First-principles data

When In6BiPt3 (space group Cm) is calculated with DFT (PBEsol) (remark: doubtful: the cell and its end members may not have kept one structure), the enthalpy of mixing ΔH_mix from the P-3m1 end members In3Bi2 and In3Pt2 is 91.58 meV/atom.